Simulation summary

With r2SCAN, we obtain for Ti2CrNi9 (space group P4/mmm) a net moment of 0.21 μB per atom.

With r2SCAN, we obtain for Co2Ni5Rh5 (space group C2/m, monoclinic) a net moment of 1.06 μB per atom.

With r2SCAN, we obtain for YbSbO4 (space group P-1, triclinic) a net moment of 0.17 μB per atom.

Calculations on CeTeSe (space group Immm) with r²SCAN+rVV10 yield a net moment of 0.26 μB per atom.

Calculations on stannite-type Cu2CoSiS4 with r2SCAN yield a net moment of 0.00 μB per atom.

With r²SCAN+rVV10, we obtain for Ba3MnPuS6 (space group R-3c, rhombohedral) a net moment of 0.82 μB per atom.

Calculations on CaMnIrP2 (space group I-4m2, tetragonal) with r2SCAN yield a net moment of 0.00 μB per atom.

With r2SCAN, we obtain for Rb2Nb(IO3)6 (space group R-3) a net moment of 0.04 μB per atom.